Relaxed structures from a DFT study of a vacancy of O in CeO2 (Fm-3m)

They can include metastable forms and reference structures, such as a clean host or a free molecule. Learned potentials proposed many of the starting structures, and made any amorphous part.

A periodic cell (Ce40O79, net moment 2 μB), relaxed in HSE06:
119
Lattice="8.1564 -5.4376 -8.1564 -5.4376 -8.1564 -8.1564 -8.1564 8.1564 -5.4376" pbc="T T T"
O -4.08 -6.794 -20.627
O -4.066 -6.801 -17.814
O -1.376 -9.515 -17.658
O -1.358 -6.796 -17.658
O -6.819 -4.073 -17.654
O -4.098 -4.083 -17.671
Ce -0.032 -10.849 -16.302
Ce -2.709 -8.146 -16.316
Ce -5.448 -5.437 -16.326
Ce -8.164 -2.725 -16.31
Ce -2.759 -2.744 -16.319
Ce 2.613 -13.501 -16.216
O -4.069 -6.798 -15.058
O -1.371 -9.505 -14.966
O -1.347 -6.793 -14.958
O 1.372 -6.769 -14.967
O -6.76 -4.083 -14.974
O -4.078 -4.081 -14.971
O -1.379 -4.077 -14.98
O -1.432 -1.392 -14.976
O -9.762 -1.346 -14.953
O 1.337 -12.208 -14.906
O 1.357 -9.496 -14.918
O -6.925 -1.356 -14.942
O -4.155 -1.357 -14.946
Ce 2.709 -10.851 -13.563
Ce 0.03 -8.135 -13.617
Ce -2.711 -5.405 -13.637
Ce -5.447 -2.726 -13.583
Ce -0.01 -2.707 -13.582
Ce -8.159 0.007 -13.595
Ce -2.723 -0.009 -13.586
O -3.998 -6.813 -12.366
O -1.327 -9.461 -12.268
O -1.31 -6.743 -12.253
O -6.825 -4.044 -12.272
O -4.016 -4.01 -12.282
O -1.315 -4.039 -12.254
O -1.34 -1.333 -12.261
O -9.542 1.334 -12.266
O -6.832 1.361 -12.266
O -4.11 1.376 -12.253
O 1.372 -9.511 -12.207
O 4.06 -9.51 -12.226
O 1.378 -6.796 -12.244
O 4.07 -6.795 -12.236
O 1.385 -4.078 -12.213
O -9.477 -1.377 -12.208
O 1.372 -1.384 -12.168
O -6.768 -1.341 -12.232
O -4.047 -1.322 -12.234
O -12.26 1.391 -12.207
O -1.403 1.38 -12.201
Ce -2.611 -8.059 -10.985
Ce 2.719 -8.149 -10.881
Ce -5.426 -5.466 -10.876
Ce 0.041 -5.403 -10.881
Ce -2.715 -2.724 -10.879
Ce -10.875 0.004 -10.894
Ce -5.437 -0.003 -10.878
Ce -0.01 -0.007 -10.878
Ce -8.158 2.694 -10.9
Ce -8.121 -2.72 -10.842
Ce 2.723 -2.74 -10.837
Ce -2.749 2.718 -10.846
O -1.358 -1.347 -9.552
O -6.854 1.317 -9.567
O -4.032 1.32 -9.553
O -6.882 4.103 -9.608
O -4.042 -7.106 -9.497
O -1.293 -6.757 -9.538
O 1.432 -6.799 -9.526
O 4.201 -6.804 -9.524
O 7.041 -6.808 -9.517
O -4.011 -4.129 -9.461
O -1.337 -4.06 -9.525
O 1.353 -4.074 -9.516
O 4.042 -4.082 -9.496
O -6.838 -4.031 -9.454
O -6.788 -1.359 -9.518
O -4.083 -1.397 -9.519
O -9.555 1.34 -9.548
O -1.338 1.361 -9.501
O -9.567 4.036 -9.541
O -4.063 4.152 -9.533
O 1.344 -1.352 -9.437
Ce -8.265 5.343 -8.26
Ce -2.708 -5.439 -8.156
Ce -5.435 -2.722 -8.155
Ce -0.007 -2.724 -8.153
Ce -8.159 0.011 -8.171
Ce -2.719 -0.005 -8.16
Ce 2.726 -5.429 -8.146
Ce -5.447 2.741 -8.145
O -4.083 -4.08 -6.777
O -1.373 -4.102 -6.822
O 1.361 -4.078 -6.834
O 4.058 -4.068 -6.777
O -4.077 -1.385 -6.802
O -1.359 -1.368 -6.828
O -1.325 1.353 -6.79
O -6.841 4.386 -6.751
O 1.355 -1.359 -6.668
O -4.024 1.296 -6.74
O -6.857 1.409 -6.731
O -3.993 4.098 -6.712
Ce -2.752 -2.722 -5.466
Ce 2.719 -2.72 -5.424
Ce -5.424 0.015 -5.43
Ce -0.002 0.003 -5.442
Ce -2.689 2.695 -5.435
Ce -5.335 5.348 -5.33
O -1.385 -1.409 -4.121
O -1.375 1.276 -4.105
O -4.064 1.352 -4.036
O -4.076 4.053 -4.028
O 1.363 -1.356 -3.807
Ce -2.71 0.001 -2.725
O -1.451 1.333 -1.28

A periodic cell (Ce40O79, charge +1, net moment 1 μB), relaxed in HSE06:
119
Lattice="8.1564 -5.4376 -8.1564 -5.4376 -8.1564 -8.1564 -8.1564 8.1564 -5.4376" pbc="T T T"
O -4.055 -6.786 -20.652
O -4.078 -6.801 -17.8
O -1.356 -9.495 -17.669
O -1.363 -6.785 -17.658
O -6.833 -4.068 -17.655
O -4.102 -4.087 -17.66
Ce -0.027 -10.841 -16.306
Ce -2.71 -8.148 -16.313
Ce -5.452 -5.439 -16.317
Ce -8.169 -2.725 -16.311
Ce -2.755 -2.746 -16.325
Ce 2.624 -13.489 -16.207
O -1.373 -9.507 -14.968
O -4.083 -6.809 -15.027
O -1.354 -6.807 -14.961
O 1.367 -6.737 -14.962
O -6.78 -4.089 -14.955
O -4.067 -4.098 -14.951
O -1.357 -4.111 -14.973
O -9.79 -1.359 -14.958
O -6.957 -1.363 -14.95
O -4.204 -1.403 -15.005
O -1.363 -1.447 -15.035
O 1.33 -12.174 -14.93
O 1.355 -9.465 -14.947
Ce 2.712 -10.841 -13.568
Ce 0.024 -8.138 -13.62
Ce -2.714 -5.416 -13.633
Ce -5.439 -2.723 -13.583
Ce -0.005 -2.705 -13.585
Ce -8.165 0.002 -13.594
Ce -2.702 0 -13.593
O -1.324 -9.492 -12.267
O 4.077 -9.514 -12.264
O -4.054 -6.791 -12.293
O -1.338 -6.773 -12.257
O 4.064 -6.8 -12.261
O -1.342 -4.068 -12.261
O -9.551 1.331 -12.27
O 1.376 -9.511 -12.225
O 1.362 -6.79 -12.239
O -6.773 -4.104 -12.222
O -4.068 -4.097 -12.238
O 1.378 -4.078 -12.236
O -9.481 -1.386 -12.202
O -6.791 -1.362 -12.24
O -4.103 -1.412 -12.188
O -1.281 -1.388 -12.207
O 1.409 -1.377 -12.175
O -6.848 1.344 -12.245
O -12.26 1.396 -12.204
O -4.148 1.409 -12.182
O -1.339 1.444 -12.128
Ce -2.622 -8.063 -10.979
Ce 2.718 -8.144 -10.884
Ce -5.435 -5.449 -10.883
Ce 0.034 -5.411 -10.88
Ce -2.715 -2.73 -10.887
Ce -10.874 -0.001 -10.896
Ce -5.436 -0.01 -10.88
Ce -0.012 -0.012 -10.869
Ce -8.157 2.692 -10.905
Ce -8.122 -2.713 -10.85
Ce 2.728 -2.736 -10.836
Ce -2.747 2.719 -10.842
O 4.141 -6.729 -9.579
O -9.535 1.348 -9.554
O -9.54 4.057 -9.57
O -4.067 -7.009 -9.527
O -1.313 -6.768 -9.548
O 1.405 -6.803 -9.51
O 7.131 -6.764 -9.541
O -4.073 -4.174 -9.527
O -6.783 -4.061 -9.512
O -1.359 -4.064 -9.528
O 1.356 -4.08 -9.522
O 4.063 -4.047 -9.486
O -6.796 -1.361 -9.519
O -4.073 -1.392 -9.499
O -1.356 -1.346 -9.526
O -6.801 1.347 -9.516
O -4.084 1.362 -9.482
O -1.364 1.358 -9.455
O -6.823 4.038 -9.545
O -4.113 4.092 -9.481
O 1.359 -1.363 -9.443
Ce -8.253 5.33 -8.256
Ce -2.713 -5.445 -8.166
Ce -5.433 -2.712 -8.161
Ce -0.011 -2.724 -8.151
Ce -8.166 0.013 -8.17
Ce -2.717 -0.009 -8.151
Ce -5.437 2.72 -8.152
Ce 2.728 -5.435 -8.145
O -4.083 -4.064 -6.822
O -1.367 -4.11 -6.834
O 1.359 -4.082 -6.81
O 4.065 -4.05 -6.761
O -4.079 -1.358 -6.801
O -1.355 -1.373 -6.818
O -4.079 1.351 -6.778
O -6.797 1.476 -6.798
O -4.039 4.047 -6.768
O -6.788 4.315 -6.785
O 1.355 -1.366 -6.672
O -1.352 1.342 -6.749
Ce -2.748 -2.719 -5.471
Ce 2.72 -2.726 -5.428
Ce -5.422 0.009 -5.43
Ce -0.002 -0.008 -5.428
Ce -2.688 2.695 -5.436
Ce -5.34 5.339 -5.333
O -1.392 -1.383 -4.117
O -4.045 1.342 -4.05
O -1.327 1.336 -4.051
O -4.039 4.05 -4.055
O 1.368 -1.37 -3.841
Ce -2.711 0.007 -2.724
O -1.394 1.399 -1.334

A periodic cell (Ce40O79, charge +2), relaxed in HSE06:
119
Lattice="8.1564 -5.4376 -8.1564 -5.4376 -8.1564 -8.1564 -8.1564 8.1564 -5.4376" pbc="T T T"
O -4.077 -6.789 -20.649
O -4.083 -6.796 -17.804
O -1.353 -9.513 -17.668
O -1.364 -6.793 -17.659
O -6.835 -4.069 -17.658
O -4.101 -4.082 -17.658
Ce -0.029 -10.844 -16.306
Ce -2.712 -8.146 -16.313
Ce -5.453 -5.435 -16.323
Ce -8.171 -2.723 -16.313
Ce -2.757 -2.739 -16.32
Ce 2.621 -13.49 -16.216
O -1.372 -9.51 -14.971
O -4.083 -6.796 -15.028
O -1.356 -6.791 -14.959
O 1.367 -6.743 -14.962
O -6.784 -4.082 -14.955
O -4.075 -4.076 -14.952
O -1.358 -4.077 -14.973
O -9.774 -1.359 -14.956
O -4.153 -1.357 -14.953
O -1.421 -1.379 -14.977
O 1.333 -12.202 -14.928
O 1.353 -9.479 -14.948
O -6.931 -1.36 -14.949
Ce 2.711 -10.844 -13.566
Ce 0.025 -8.135 -13.62
Ce -2.714 -5.407 -13.633
Ce -5.445 -2.723 -13.586
Ce -0.007 -2.696 -13.588
Ce -8.162 0.002 -13.594
Ce -2.72 -0.007 -13.582
O -1.327 -9.486 -12.268
O -4.05 -6.769 -12.296
O -1.337 -6.757 -12.258
O -1.341 -4.04 -12.254
O -1.334 -1.333 -12.261
O -9.541 1.333 -12.269
O 1.376 -9.51 -12.223
O 4.073 -9.513 -12.241
O 1.364 -6.791 -12.238
O 4.064 -6.793 -12.231
O -6.778 -4.105 -12.226
O -4.074 -4.062 -12.234
O 1.378 -4.077 -12.237
O -9.477 -1.382 -12.207
O -6.767 -1.368 -12.236
O 1.383 -1.379 -12.173
O -4.044 -1.346 -12.24
O -6.83 1.345 -12.24
O -12.26 1.394 -12.207
O -4.108 1.362 -12.231
O -1.4 1.39 -12.195
Ce -2.617 -8.056 -10.978
Ce 2.718 -8.146 -10.883
Ce -5.435 -5.445 -10.885
Ce 0.038 -5.407 -10.88
Ce -2.712 -2.728 -10.883
Ce -10.872 0.003 -10.893
Ce -5.439 -0.008 -10.877
Ce -0.012 -0.007 -10.875
Ce -8.156 2.695 -10.901
Ce -8.125 -2.716 -10.847
Ce 2.725 -2.739 -10.838
Ce -2.749 2.717 -10.846
O -1.354 -1.347 -9.551
O -9.536 1.346 -9.551
O -4.068 -7.026 -9.527
O -1.299 -6.769 -9.545
O 1.433 -6.796 -9.512
O 4.209 -6.796 -9.512
O 7.054 -6.789 -9.518
O -4.071 -4.181 -9.524
O -6.785 -4.062 -9.512
O -1.36 -4.062 -9.52
O 1.357 -4.076 -9.52
O 4.063 -4.081 -9.494
O -6.798 -1.358 -9.519
O -4.078 -1.398 -9.517
O -6.8 1.35 -9.515
O -4.088 1.364 -9.506
O -1.364 1.362 -9.487
O -6.827 4.048 -9.543
O -9.539 4.055 -9.541
O -4.112 4.092 -9.482
O 1.358 -1.356 -9.441
Ce -8.26 5.342 -8.254
Ce -2.71 -5.444 -8.159
Ce -5.437 -2.716 -8.158
Ce -8.165 0.013 -8.17
Ce -2.718 -0.008 -8.156
Ce -5.441 2.723 -8.153
Ce 2.728 -5.435 -8.142
Ce -0.008 -2.722 -8.15
O -4.083 -4.062 -6.81
O -1.369 -4.105 -6.816
O 1.36 -4.082 -6.811
O 4.063 -4.069 -6.76
O -4.076 -1.358 -6.797
O -1.359 -1.368 -6.828
O -4.079 1.35 -6.794
O -1.355 1.345 -6.765
O -6.799 1.478 -6.796
O -4.052 4.048 -6.767
O -6.813 4.315 -6.782
O 1.354 -1.36 -6.664
Ce -2.748 -2.716 -5.47
Ce 2.718 -2.723 -5.424
Ce -5.424 0.013 -5.43
Ce -0.001 0.002 -5.433
Ce -2.694 2.694 -5.439
Ce -5.341 5.342 -5.335
O -1.388 -1.382 -4.118
O -4.044 1.346 -4.058
O -1.326 1.333 -4.054
O -4.054 4.055 -4.056
O 1.361 -1.359 -3.821
Ce -2.702 0.003 -2.722
O -1.388 1.394 -1.335

A periodic cell (Ce40O79, charge +1, net moment 1 μB), relaxed in HSE06:
119
Lattice="8.1564 -5.4376 -8.1564 -5.4376 -8.1564 -8.1564 -8.1564 8.1564 -5.4376" pbc="T T T"
O -4.077 -6.786 -20.633
O -4.069 -6.802 -17.797
O -1.35 -9.513 -17.652
O -1.359 -6.797 -17.658
O -6.815 -4.073 -17.655
O -4.101 -4.084 -17.661
Ce -0.029 -10.852 -16.302
Ce -2.707 -8.147 -16.31
Ce -5.448 -5.437 -16.319
Ce -8.167 -2.724 -16.314
Ce -2.757 -2.74 -16.32
Ce 2.621 -13.498 -16.214
O -1.37 -9.511 -14.965
O -4.065 -6.798 -15.022
O -1.35 -6.793 -14.956
O 1.374 -6.775 -14.967
O -6.757 -4.084 -14.957
O -1.382 -4.075 -14.976
O -4.158 -1.357 -14.952
O -1.429 -1.382 -14.976
O 1.334 -12.214 -14.927
O 1.353 -9.498 -14.946
O -4.074 -4.077 -14.947
O -6.929 -1.358 -14.947
O -9.78 -1.335 -14.949
Ce 2.71 -10.852 -13.564
Ce 0.026 -8.137 -13.619
Ce -2.712 -5.403 -13.634
Ce -5.445 -2.725 -13.588
Ce -0.008 -2.704 -13.585
Ce -8.161 0.004 -13.595
Ce -2.72 -0.009 -13.585
O -1.331 -9.46 -12.263
O -4.053 -6.758 -12.294
O -1.336 -6.745 -12.257
O -1.337 -4.038 -12.255
O -1.335 -1.335 -12.258
O -9.543 1.33 -12.268
O -6.828 1.346 -12.267
O -4.108 1.362 -12.252
O 1.372 -9.511 -12.223
O 4.059 -9.514 -12.243
O 1.363 -6.793 -12.243
O 4.065 -6.797 -12.234
O -6.774 -4.105 -12.223
O -4.072 -4.057 -12.232
O 1.383 -4.075 -12.211
O -9.472 -1.382 -12.203
O -6.768 -1.37 -12.235
O 1.383 -1.382 -12.163
O -4.042 -1.346 -12.242
O -12.261 1.389 -12.207
O -1.397 1.381 -12.196
Ce -2.615 -8.053 -10.978
Ce 2.717 -8.147 -10.886
Ce -5.435 -5.448 -10.883
Ce 0.041 -5.403 -10.88
Ce -2.712 -2.726 -10.881
Ce -10.871 0.002 -10.887
Ce -5.439 -0.009 -10.877
Ce -0.008 -0.009 -10.873
Ce -8.157 2.693 -10.901
Ce -8.122 -2.72 -10.842
Ce 2.727 -2.74 -10.836
Ce -2.749 2.711 -10.844
O -1.351 -1.346 -9.551
O -6.857 1.303 -9.57
O -4.039 1.303 -9.554
O -6.883 4.104 -9.607
O -4.071 -7.032 -9.522
O -1.299 -6.758 -9.54
O 1.429 -6.798 -9.527
O 4.203 -6.802 -9.524
O 7.038 -6.786 -9.516
O -4.069 -4.198 -9.524
O -6.784 -4.077 -9.513
O -1.362 -4.057 -9.52
O 1.354 -4.077 -9.52
O 4.068 -4.084 -9.492
O -6.79 -1.381 -9.515
O -4.076 -1.427 -9.517
O -9.558 1.347 -9.547
O -1.341 1.362 -9.485
O -9.566 4.051 -9.538
O -4.06 4.148 -9.532
O 1.36 -1.356 -9.434
Ce -8.263 5.347 -8.26
Ce -2.71 -5.448 -8.158
Ce -5.437 -2.725 -8.156
Ce -8.161 0.012 -8.168
Ce -2.716 -0.01 -8.154
Ce 2.727 -5.437 -8.144
Ce -0.005 -2.725 -8.148
Ce -5.448 2.739 -8.145
O -4.08 -4.076 -6.809
O -1.37 -4.105 -6.819
O 1.364 -4.084 -6.836
O 4.062 -4.073 -6.778
O -4.078 -1.381 -6.803
O -1.357 -1.37 -6.826
O -1.326 1.346 -6.765
O -6.841 4.382 -6.752
O 1.354 -1.358 -6.663
O -4.023 1.303 -6.736
O -6.861 1.405 -6.732
O -3.986 4.105 -6.71
Ce -2.751 -2.72 -5.471
Ce 2.722 -2.724 -5.426
Ce -5.425 0.012 -5.432
Ce 0.002 0.004 -5.432
Ce -2.692 2.693 -5.436
Ce -5.333 5.347 -5.329
O -1.39 -1.382 -4.121
O -4.046 1.346 -4.035
O -1.324 1.33 -4.05
O -4.055 4.051 -4.027
O 1.356 -1.336 -3.811
Ce -2.706 0.002 -2.722
O -1.386 1.389 -1.332
